Crystal	Symmetry	Case	Theory	Remark	Result
ScAl2	P63/mmc	-	HSE06	-	density of states within about 0.4 eV of the Fermi level 0.466 states/eV per atom
Na$_{2}$TiTeO$_{6}$	#148	(11$\bar{2}$0) facet, film 8.1 angstroms in thickness	HSE06	-	calculated band gap 3.62 eV
Ta$_{3}$Nb$_{5}$C$_{4}$N$_{4}$	#8	P$_{N}$ center (site 4 of 4), 1 out of 12	vdW-DF2	doubtful: it includes the strain energy of another functional's geometry	substitution energy 2.46 eV
YNiP$_{2}$	#119	(100) facet, film 9.4 angstroms in thickness	LDA	doubtful: it includes the strain energy of another functional's geometry	surface energy 1.85 J/m2
RuNiSi	#156	-	WC	-	density of states within about 0.4 eV of the Fermi level 0.609 states/eV per atom
Pd$_{2}$AsTe	#187	(11$\bar{2}$0) facet, film 7.9 angstroms in thickness	r²SCAN	-	mean distance to the nearest neighbour 2.554 Å; distance between the film's outermost nuclei 6.410 Å; shortest distance between two atoms 2.472 Å
InGa$_{5}$AlSb$_{7}$	#8	neutral Sb$_{Ga}$ center (site 4 of 5), 28-atom supercell, referenced to the pure elements	r²SCAN	-	formation energy 2.03 eV
Ag3AsO4	R3c	S substituting for O (1-fold site), 1 in 16	PBEsol+D3	-	calculated gap between filled and empty levels 0.171 eV
LaPtAuAl$_{2}$	-	thin film exposing the (100) face, around 9 Å in thickness, indices relative to the ordered structure's axes, outermost Al exchanged for Mg	PBEsol	-	work function 3.66 eV
PdNiIn2Bi	P3m1	(11-20) surface, 8.9 Å film	HSE03	-	calculated band gap 0.00 eV
SrZn$_{2}$As$_{2}$	-	thin film exposing the (100) face, approximately 8 Å thick, indexed in the unit cell of the ordered structure	PBEsol	-	electron affinity 3.67 eV
atokite (Pd$_{3}$Sn)	-	Ta$_{Pd}$ center, 1 out of 24	GAM	-	calculated gap between filled and empty levels 0.000 eV
ZrTi$_{3}$V$_{2}$C$_{6}$	#12	Pb$_{V}$ center, 1 out of 6	HSE06	-	substitution energy 8.55 eV
K2PtI6	P4/mnc	Se substituting for I (5-fold site), 1 in 24	PBEsol	-	lattice constant a 7.372 Å; lattice constant c 11.82 Å; mean distance from the doped site to its nearest neighbour 2.438 Å; change in volume per atom -0.636 %
ordered Hf$_{0.5}$Ti$_{0.5}$Au	#12	-	PBEsol	-	calculated band gap 0.00 eV
ZrIn3	I4/mmm	(100) surface, 6.3 Å film	MS-B86bl	doubtful: it includes the strain energy of another functional's geometry	surface energy 1.17 J/m2
Co$_{3}$Al$_{4}$	#166	(10$\bar{1}$1) facet, film 6.8 angstroms in thickness	r²SCAN+rVV10	-	surface energy 2.31 J/m2
IrPtGe2	P21/m	(010) surface, 3.7 Å film	WC	-	density of states within about 0.2 eV of the Fermi level 0.605 states/eV per atom
Rb$_{2}$MnHgCl$_{6}$	#148	(11$\bar{2}$0) facet, film 10.9 angstroms in thickness	PBEsol	not the ground state	ionization potential 5.71 eV
Au$_{5}$In$_{8}$Sb$_{2}$	#8	neutral V$_{In}$ center (site 4 of 8), calculated in a cell of 45 atoms	r²SCAN+SOC	doubtful	density of states within about 0.4 eV of the Fermi level 0.310 states/eV per atom
Sr$_{3}$In$_{3}$SnGe$_{2}$H$_{3}$	#146	-	PBEsol	-	calculated band gap 0.49 eV
PbMnBr$_{4}$	#10	-	LDA+U	-	magnetic moment 0.83 μB/atom
ZrTi$_{4}$N$_{2}$	#166	neutral V$_{Zr}$ center, 28-atom supercell, referenced to the pure elements	MACE-MPA-0 (machine-learned potential)	doubtful: the cell, or its vacuum, may be too small for this result	formation energy 1.74 eV
CaMg$_{2}$Zn$_{9}$	#12	neutral V$_{Zn}$ center (site 2 of 3), calculated in a cell of 36 atoms	BEEF-vdW	-	density of states within about 0.4 eV of the Fermi level 0.295 states/eV per atom
HfPd$_{3}$	#166	(0001) facet, film 4.6 angstroms in thickness	r²SCAN	-	work function 4.78 eV
ordered In$_{0.5}$Ga$_{0.5}$As	#122	(110) facet, film 8.3 angstroms in thickness	PBEsol	-	surface energy 0.60 J/m2
chalcopyrite cadmium germanium diarsenide	#122	Te$_{Cd}$ center, 1 out of 8	AM05	-	calculated gap between filled and empty levels 0.000 eV
Fe2Co2Ni	R3m	(11-20) surface, 7.4 Å film	AM05	-	magnetic moment 1.91 μB/atom
Li$_{2}$InAlSe$_{4}$	#121	-	M05	-	calculated widest gap near the Fermi level 3.676 eV; calculated gap between filled and empty levels 3.676 eV
Ba$_{2}$Ag	#157	Cd$_{Ag}$ center (site 1 of 2), 1 out of 9	HSE06	-	substitution energy -0.18 eV
CoNi$_{6}$Ge	#187	middle dopant pair	r²SCAN	-	lattice constant a 4.957 Å; lattice constant c 8.153 Å; shortest distance between the two Co atoms 4.076 Å
Ga$_{4}$Ge$_{4}$TeS$_{3}$	#6	-	HSE06+D3(BJ)	doubtful: it includes the strain energy of another functional's geometry	energy of mixing from GaGeTe and GaGeS in the R-3m structure 10.30 meV/atom